Computed values

formula, space group, case, functional, result
GeSc4SnTe8, -, nanosheet, DFT (PBE), mean NN distance 2.871 Å; vertical height h between the lowest and highest atoms 11.46 Å; a 4.139 Å; lattice constant b 7.167 Å; mean bond length between the Sc site and its 6 nearest neighbours 2.955 Å
BaO6PbSn2, "P4/mmm, no. 123", +1.2% shear strain between [110] and [001], DFT (PBEsol), mean NN distance 2.209 Å; shortest bond length from Pb to its first coordination sphere 2.863 Å; longest Pb bond length in the first coordination shell 2.897 Å
Mo2Se7TeW2, "Cm, no. 8", "+1.5% biaxial strain in the (100) plane, other dimensions held", r2SCAN+rVV10, mean NN distance 2.552 Å; shortest bond length from Se to its first coordination sphere 2.526 Å; longest Se bond length in the first coordination shell 2.554 Å
Ba3O9SnTi2, "Cmmm, no. 65", "+2% biaxial strain in the (001) plane, other dimensions held", DFT (PBE), mean NN distance 2.203 Å; shortest bond length from O to its first coordination sphere 2.018 Å; longest O bond length in the first coordination shell 2.153 Å